Calculated properties

We ran r2SCAN on Mg migration along the N-terminated Cu(111)/TiN(111) coincidence interface (4:3 surface unit cells, twist angle 30°, in-plane strain in TiN of -2.4% and -2.4%) (remark: this method missed its lab check; an idealized interface) and found that its activation energy including any defect formation (along [-101]) is 0.82 eV, its activation energy including any defect formation (along [1-21]) is 0.82 eV, its activation energy in the easiest direction minus the bulk's is -0.97 eV and its activation energy in the easiest direction minus the bulk's, plus the segregation energy is -2.07 eV.
We ran PBEsol on the band of the bend of OH bonded to Hf and In (the lower in wavenumber of 2 such; one mode per cell) at the reacting site before the step O-HfCl3* + H2O → O-HfCl2(OH)* + HCl (earlier: HfCl4 binds at O-H and loses Cl as HCl) on a-InGaZnO₄ with 6.9 surface OH sites per nm² (cell area 1.2 nm²) (remark: not checked against measurements; one small patch, and a learned potential made the glass; other bonds also changed, which the equation doesn't show; rough, from few k-points) and found that its infrared intensity (per cell, summed over both in-plane directions) is 17 km/mol.
When an O atom (bonded to 2 In and 1 Ga; to 3 In and 1 Ga without the defect; 3.02 Å from the defect) at an O vacancy holding one H (charge +1; as H on metal; the missing O was bonded to 4 In; nearest metals In at 1.9 Å, In at 2.3 Å, In at 2.6 Å, In at 2.8 Å and In at 3.3 Å) in amorphous In-Ga-O with In:Ga = 3:1 is calculated with r2SCAN (remark: such values missed their lab check; a learned potential made the glass), the quadrupole coupling C_Q of ¹⁷O is -4.15 MHz and the field-gradient asymmetry η is 0.38.
We ran PBEsol on the band of the O-H stretch of hydrogen-bonded OH bonded to two Al (the lower in wavenumber of 2 such; one mode per cell) at the reacting site after the step O-SiMe3* + AlMe3 → O-AlMe2* + SiMe4 (earlier: SiMe3(NMe2) binds at O-H and loses NMe2 as HNMe2) on surface-hydroxylated α-Al₂O₃(0001) with bridge-bonded OH at an areal density of 15.3 nm⁻² (cell area 1.4 nm²) (remark: not checked against measurements; the product may have lower forms; rough, from few k-points) and found that its infrared intensity (per cell, summed over both in-plane directions) is 130 km/mol.
We ran RPBE at r2SCAN's lattice on Hf on Zr's site next to Si on Zr's site in monoclinic ZrO2 (space group P21/c) (charge -1, C1 symmetry) and found that its mean distance from Si to 3 O neighbours (for the defect's Si) is 1.695 Å.
We ran ωB97M-V//r2SCAN+rVV10 on the ligand transfer F* + AlCl(CH3)2 → Cl* + AlF(CH3)2, which hands Cl to a top Mg atom (originally bonded to 5 F) on MgF₂(110) surface (1.58 nm² surface cell) (remark: not checked against measurements) and found that its energy of the most strongly bound state found (relative to the separated reactants) is -2.10 eV.
When an O atom (bonded to 3 Ga at 1.83 to 1.93 Å) in amorphous In-Ga-O with In:Ga = 1:2 (pristine, quenched model 5) is calculated with r2SCAN with semicore states (remark: such values missed their lab check; a learned potential made the glass), the quadrupole coupling C_Q of ¹⁷O is 6.36 MHz.
We ran RPBE//r2SCAN+rVV10 on the etch step (*Ge)2(*GeH)GeH + H(g) → (*Ge)(*GeH)GeH2 + *Ge• (H• breaking the Ge-Ge back bond) on (2×1) Ge(100) with H on every dimer atom, one each (1.28 nm² surface cell) (remark: not checked against measurements) and found that its reaction energy (from the separated reactants to the product) is -0.96 eV.
We ran r2SCAN on a Ga atom (bonded to 4 O; 3.68 Å from the defect) at interstitial H (charge +1; as a hydroxyl; nearest metals Ga at 2.3 Å, Ga at 2.6 Å, Ga at 2.7 Å, Ga at 3.1 Å and Ga at 3.3 Å) in amorphous Ga-Zn oxide (Ga:Zn = 2:1) (remark: not checked against measurements; a learned potential made the glass; includes a lasting rearrangement of the glass; without the cell's charged background, about 0.2 eV higher per unit of positive charge; with the core hole its sign may differ) and found that its initial-state Ga 1s binding-energy shift (relative to its element's mean in the defect-free film) is -0.15 eV and its initial-state Ga 1s binding-energy shift (relative to the same atom without the defect) is 0.08 eV.
We ran LAK on r2SCAN geometries on an In atom (neighbours O at 2.19, 2.23, 2.23, 2.29 and 2.42 Å; H at 1.78 Å; nearest metal Zn at 2.94 Å; 1.78 Å from the defect) at an O vacancy holding one H (charge -1; as H on metal; the missing O was bonded to 4 In; nearest metals In at 1.7 Å, In at 1.9 Å, In at 2.6 Å, In at 2.6 Å and In at 4.0 Å) in a-In–Ga–Zn–O with cation ratio In:Ga:Zn = 10:1:1 (remark: such values missed their lab check, which had only other elements; a learned potential made the glass; it may ionize in a larger cell; metals trap two of the electrons, and in HSE06 such forms are almost never as stable as charge +1) and found that its quadrupole coupling C_Q of ¹¹⁵In is -295 MHz and its field-gradient asymmetry η is 0.25.
We ran HSE06 on r2SCAN geometries on Cd_Ga at the Ga core of the 90° Shockley partial dislocation in cubic GaSb (space group #216) (Burgers vector 1/6⟨112⟩, line along ⟨110⟩, glide plane (111), core structure: glide set, with the double-period reconstruction, one defect per 17.3 Å of line) (remark: not checked against measurements; includes the potential of a charged line, which depends on the cell; an electronic state is unsure) and found that its transition level above the bulk valence band (+1/-1, at the core) is 0.30 eV.
We ran RPBE//r2SCAN+rVV10 on the ligand transfer F* + AlCl(CH3)2 → CH3* + AlFCl(CH3), which hands CH3 to a top In atom (originally bonded to 3 O and 3 F; already with 2 CH3 in place of as many F; already 2.7 Å from its original site) on fluorinated bixbyite In2O3(111), with 3.4 F per nm² (1.78 nm² cell) (remark: r2SCAN+rVV10 missed its lab check on barriers; other bonds change too; the barrier may be largely the molecule's release from another site; the reagent may bind far more strongly at the surface's O) and found that its overall barrier (largest rise from any state to a later one, desorption included) is 1.34 eV.
We ran PBEsol on Pca2₁ Hf₀.₅Zr₀.₅O₂ with 6.25% Sc on cation sites and 3.12% H on anion sites (fully relaxed at zero stress, one Hf₁₅Zr₁₅Sc₂O₆₂H₂ special quasirandom structure, uniform switching path that exchanges the polar and spacer layers) (remark: the same calculation in r2SCAN+rVV10 missed its lab check; another path to the same state is lower; real films switch at far lower fields) and found that its intrinsic coercive field from the path's steepest slope (forward) is 18.1 MV/cm and its intrinsic coercive field from the path's steepest slope (backward) is 15.3 MV/cm.
We ran rev-vdW-DF2 on solid C16H41N3Si3 (SMILES CC(C)N=C(N(C(C)C)[Si](C)(C)C)N([Si](C)(C)C)[Si](C)(C)C) (molecular solid crystallizing in P-1, primitive cell containing 2 formula units) (remark: this method missed its lab check on differences between like compounds) and found that its change in zero-point energy on sublimation is -0.6 kJ/mol.
When interstitial H in Si2N2O (space group Cmc21) (net spin 1 μB at charge 0 and 0 μB at charge -1) is calculated with DD-r2SCAN (remark: one charge is never the lowest (negative U); one vibration describes it poorly; the carrier moves to other atoms on the way, and a lower barrier may exist; such barriers missed their lab check, and real ones can be far lower), the classical capture barrier from the configuration-coordinate curves (hole capture at charge -1) is 1.56 eV and the Marcus capture barrier (hole capture at charge -1) is 0.32 eV.
We ran HSE06 on a complex of a Mn substitutional on Ga and an interstitial H atom (Mn_{Ga}–Hᵢ) in wurtzite GaN (charge 0, spin 5/2, about C3v symmetry, nucleus: H with 1 N at 1.01 Å and 1 Mn at 1.90 Å, part of the defect, 1.9 Å from the atom with the most spin) and found that its isotropic ¹H hyperfine coupling a is -5.55 MHz, its axial ¹H hyperfine coupling b (A∥ = a + 2b) is 12.7 MHz, its net spin on the atom (in its Voronoi cell) is 0.114 electrons, its net s spin on the atom (in its PAW sphere) is -0.006 electrons and its net p spin on the atom (in its PAW sphere) is 0.010 electrons.